Within r2SCAN meta-GGA, vacancy-mediated Sb diffusion in AlTi2N (#194) (occupying the Al lattice site, associated with a missing Al atom) is found to have a Q_Bader(Sb), lowest-energy state of -1.54 e, a local magnetic moment on Sb in the most stable configuration of 0 Bohr magnetons, a relaxation volume in the lowest-energy state of 2.6 Å3, a d_min(Sb-Ti) in the lowest-energy configuration of 2.78 Å and a d_min(Sb-Al) in the lowest-energy configuration of 3.01 Å.

Within r2SCAN meta-GGA, Rh on Al's site in MgAl2O4 spinel (Fd-3m) (remark: this charge state isn't settled) is found to have a nearest-neighbour Rh–O distance, charge state +2 of 1.95 Å, an off-center displacement of Rh (charge state +2) of 0.00 Å, a nearest-neighbour Rh–O distance, charge state +1 of 2.00 Å, an off-center displacement of Rh (charge state +1) of 0.01 Å, a nearest-neighbour Rh–O distance, charge state 0 of 2.05 Å and an off-center displacement of Rh (charge state 0) of 0.00 Å.

A Zn atom (with a share of the trapped electrons; neighbours O at 1.94 and 1.97 Å; nearest metal Zn at 2.37 Å; 2.89 Å from the defect) at interstitial H (charge -1; as a hydroxyl; nearest metals Ga at 2.4 Å, Zn at 2.4 Å, Zn at 2.5 Å, Zn at 2.6 Å and Zn at 2.7 Å) in a-Ga-Zn-O (cation ratio Ga:Zn = 1:2) was studied in LAK ΔSCF on r2SCAN geometries (remark: not checked against measurements; a learned potential made the glass; metals trap two of the electrons, and in HSE06 such forms are almost never as stable as charge +1; without the cell's charged background, about 0.2 eV higher per unit of positive charge), where its zinc 2p core-level binding energy minus its mean value in the film without defects equals -0.12 eV.

the elementary step CH3C(C)CH* → CH3CCH* + C* on RuAl(110) with mixed Al/Ru termination was studied in r2SCAN+rVV10//rev-vdW-DF2 (remark: not checked against measurements; the slab's lower magnetic state isn't used), where its ΔEr (each adsorbed species calculated separately) equals -0.73 eV.

out-diffusion of C at the ε-TaN(10-11) surface terminated by N (1.2 C atoms/nm², from the most stable subsurface site within 2.15 Å of the surface to the most stable surface site) was studied in rev-vdW-DF2 (remark: not checked against measurements; a host atom moved far off its site; metastable, as a structure with a displaced host atom lies lower), where its effective barrier for the overall process, ZPE not included equals 1.15 eV.

Within HSE06 on r2SCAN geometries, an O atom (bonded to 3 In; to 4 In without the defect; 2.79 Å from the defect) at an O vacancy holding one H (charge +1; as H on metal; the missing O was bonded to 4 In; nearest metals In at 2.0 Å, In at 2.3 Å, In at 2.5 Å, In at 2.9 Å and Zn at 3.4 Å) in a-In-Zn-O (cation ratio In:Zn = 5:1) (remark: such values missed their lab check; a learned potential made the glass; the sign means little, as η is near 1) is found to have a ¹⁷O C_Q of 4.45 MHz.

The band of the skeletal bend at N bonded to two C and two Ir (mixed with the antisymmetric Ir-N stretch of N bonded to two C and two Ir; skeletal bend at Ir bonded to 9 Ir and N; the 2nd highest in wavenumber of 3 such; one mode per cell) at the reacting site before the step SiMe3* → SiMe2* + Me* (earlier: SiMe3(NMe2) dissociates at its bond to NMe2) on Ir(111) with no preadsorbed species (slab model with a cell area of 1.0 nm²) was studied in rev-vdW-DF2 (remark: such values missed their lab check in r2SCAN+rVV10), where its vibrational frequency in the harmonic approximation equals 417 cm-1.

Within rev-vdW-DF2, the band of the Rh-Si stretch of Si bonded to three C and Rh (mixed with the skeletal bend at Si bonded to three C and Rh; one mode per cell) at the reacting site after the step SiMe3(NMe2) → SiMe3* + NMe2* on Rh(111) with no preadsorbed species (slab model with a cell area of 1.0 nm²) (remark: not checked against measurements; the product may have lower forms) is found to have an IR intensity per cell from the dynamic dipole normal to the surface of 5.6 km/mol.

Within r2SCAN meta-GGA, an oxygen–zirconium divacancy in ZrHfO4 (#7) (2Hf+1Zr-coordinated O site (mean 2.11 Å), net spin polarization 0 μB in the +2 charge state and 1 μB in the +1 charge state, +2 state taken in its metastable configuration) (remark: a lower electronic state was found; one charge would lose its carrier to a band; one vibration describes it poorly; from an extrapolated curve; such values missed their lab check) is found to have a Huang–Rhys factor in charge state +2, starting from the geometry of charge state +1 of 16.

Within r2SCAN+rVV10 with HSE06 band edges, Ag in an interstitial position in 2H-MoSe2 (#194) (remark: a lower state may be missing; less sure for a partly filled d or f shell; may be too deep; only probably shallow) is found to have a trap level Et − Ev (0/+) of 1.32 eV and a donor ionization energy (0/+) of 0.07 eV.

Within HSE06 on r2SCAN geometries, an Co atom dissolved interstitially in amorphous Al3O3N (lowest-energy site per supercell, averaged over supercells) (remark: not checked against measurements; a learned potential made the glass) is found to have a trap level Et − Ev (2+/3+) of 0.72 eV, a trap level Et − Ev (+/2+) of 2.07 eV, a trap level Et − Ev (0/+) of 3.89 eV and an acceptor ionization energy (-/0) of 4.18 eV.

Within HSE06-D3(BJ)//r2SCAN+rVV10, the reaction (O)2Zr(C5H5)(NMe2)* + H2O → (O)2Zr(C5H5)(OH)* + HNMe2 (co-reactant's ligand exchange; following O-H* + ZrCp(NMe2)3 → O-Zr(C5H5)(NMe2)2* + HNMe2 and then O-H* + O-Zr(C5H5)(NMe2)2* → (O)2Zr(C5H5)(NMe2)* + HNMe2; the grafted Zr is bonded to two O of the surface) on SiO2 (amorphous, OH coverage 4.1 nm⁻²) (computational cell spanning 1.45 nm^2) (remark: not checked against measurements; one patch of a glass that a learned potential made; the reference surface relaxed to a lower form) is found to have an E_ads before reaction (negative = bound) of -0.65 eV, an energy of reaction ΔEr (reactants and products both separated) of -0.33 eV, a ΔE from infinitely separated reactants to infinitely separated products for the best of the sites tested of -0.30 eV, a relative energy of the adsorbed product state before desorption (separated reactants = 0) of -0.95 eV and an energy of desorption of the volatile reaction product of 0.63 eV.